When Mg₃CdO₄ (Pmn2₁) (at 600 K) is calculated with r²SCAN, the 50% thermal conductivity accumulation frequency is 56 cm⁻¹ and the 90% thermal conductivity accumulation frequency is 273 cm⁻¹.
We ran r2SCAN+U on Ba2MnV2O8(OH) (P21/m) (at 300 K) and found that its 50% thermal conductivity accumulation frequency is 52 cm⁻¹ and its 90% thermal conductivity accumulation frequency is 314 cm⁻¹.
When Na3IrO4 (Cmmm) (at 600 K) is calculated with r²SCAN, the 50% thermal conductivity accumulation frequency is 119 cm⁻¹ and the 90% thermal conductivity accumulation frequency is 444 cm⁻¹.
When EuAl2Se4 (Cccm) (at 600 K) is calculated with r2SCAN+rVV10, the 50% thermal conductivity accumulation frequency is 43 cm⁻¹ and the 90% thermal conductivity accumulation frequency is 163 cm⁻¹.